r²SCAN+D4 predicts that CdMgZn4Se6 (P3m1, #156) has a direction-averaged hole mass mh (harmonic mean) of 0.449 m_0 and a formation energy referenced to the P3m1 phases of CdZn5Se6 and CdMg5Se6 of 6.374 meV/atom. PBE+D3(BJ) predicts that W2Mo2Te3SSe4 (Pm, #6) has a direction-averaged hole mass mh (harmonic mean) of 1.163 m_0 and a formation energy referenced to the Pm phases of WMoS2Se2 and WMoTe2Se2 of 8.609 meV/atom. r²SCAN gives a two-dimensional crystal of BiSbSeTe2 (R3m, #160) (2-layer stack) a direction-averaged hole mass mh (harmonic mean) of 0.309 m_0. r²SCAN+D3(BJ) predicts that a two-dimensional crystal of PbF4 (lead tetrafluoride) (I4/mmm, #139) (1L nanosheet) (remark: doubtful) has a direction-averaged hole mass mh (harmonic mean) of 1.787 m_0. revTPSS gives MgLa2O4 (I4/mmm, #139) (remark: doubtful) a direction-averaged hole mass mh (harmonic mean) of 1.726 m_0. r²SCAN gives Na3S2O (P3, #143) (remark: doubtful) a direction-averaged hole mass mh (harmonic mean) of 1.869 m_0. GGA-PBE predicts that ScAl2In3N6 (Cm, #8) (remark: doubtful) has a direction-averaged hole mass mh (harmonic mean) of 0.473 m_0. GGA-PBE predicts that ZrSnHf2Si4O16 (Immm, #71) has a direction-averaged hole mass mh (harmonic mean) of 1.664 m_0 and a formation energy referenced to the Cmmm phases of SnHfSi2O8 and ZrHfSi2O8 of -0.420 meV/atom. GGA-PBEsol predicts that Ga4AlAs5 (I-4) has a direction-averaged hole mass mh (harmonic mean) of 0.102 m_0, a Hill shear modulus of 41.19 GPa, an E_Hill of 103.6 GPa, a ν_VRH of 0.258 and a calculated Vickers hardness (empirical relation) of 6.219 GPa. rVV10 predicts that a two-dimensional crystal of In2SeS (R3m, #160) (4-layer stack) has a direction-averaged hole mass mh (harmonic mean) of 1.978 m_0. DFT-LDA gives a two-dimensional crystal of α-molybdenum ditelluride (2-layer stack) (remark: doubtful) a direction-averaged hole mass mh (harmonic mean) of 0.661 m_0. r²SCAN gives GaAlAsSb (R3m) a direction-averaged hole mass mh (harmonic mean) of 0.149 m_0.